{"compound": "CdZnSb4", "space_group": "P212121", "method": "phonons at Γ and the response to a field (r2SCAN+rVV10)", "DC dielectric constant specified in the AMSET settings": 13.7, "effective POP energy [meV]": 15}
{"compound": "Y5SbTe4", "space_group": "I4/mmm", "method": "DFT-r2SCAN", "volume per atom [A^3/atom]": 29.4}
{"compound": "cubic Sc3RuN", "space_group": "Pm-3m", "system": "(100) surface", "method": "DFT-r2SCAN", "surface energy [J m-2]": 1.35}
{"compound": "orthorhombic Na5C8S2", "space_group": "Amm2", "system": "no spin", "method": "DFT-r2SCAN", "formation energy [eV per atom]": -0.46}
{"compound": "rhombohedral Mn4Fe8GeSi3", "space_group": "R-3m", "method": "DFT-r2SCAN", "net magnetization [μ_B/atom]": 0.00}
{"compound": "Sc2TcAl", "space_group": "Fm-3m", "system": "(311) surface", "method": "DFT-r2SCAN", "surface energy [J m-2]": 1.83}
{"compound": "NiGeS", "space_group": "Pmn21", "method": "r2SCAN+rVV10", "bulk modulus B0 [GPa]": 129}
{"compound": "monoclinic Cu2BC4NI2", "space_group": "C2", "method": "r2SCAN+rVV10", "net magnetization [μ_B/atom]": 0.00}